First-principles data

When an In atom (neighbours O at 2.11, 2.11, 2.12, 2.18 and 2.19 Å; nearest metal In at 3.24 Å; 2.35 Å from the defect) at an O vacancy (charge +2; the missing O was bonded to 3 In; nearest metals In at 2.2 Å, In at 2.3 Å, In at 2.4 Å, In at 3.1 Å and In at 3.2 Å) in amorphous In2O3 is calculated with r2SCAN ΔSCF (remark: not checked against measurements; a learned potential made the glass; without the cell's charged background, about 0.2 eV higher per unit of positive charge), the XPS chemical shift ΔE_b of the In 3d level relative to its mean in the defect-free film is 0.35 eV. When an In atom (with a share of the trapped electrons; neighbours O at 2.14, 2.20 and 2.38 Å; nearest metal In at 3.33 Å; 2.53 Å from the defect) at interstitial H (charge -1; as a hydroxyl; nearest metals Ga at 2.4 Å, In at 2.5 Å, In at 2.7 Å, In at 2.9 Å and In at 3.0 Å) in amorphous In-Ga-O with In:Ga = 2:1 is calculated with HSE06 ΔSCF on r2SCAN geometries (remark: not checked against measurements; a learned potential made the glass; the structure isn't a minimum in HSE06; it may ionize in a larger cell; metals trap two of the electrons, and in HSE06 such forms are almost never as stable as charge +1; without the cell's charged background, about 0.2 eV higher per unit of positive charge), the XPS chemical shift ΔE_b of the In 3d level relative to its mean in the defect-free film is -1.34 eV.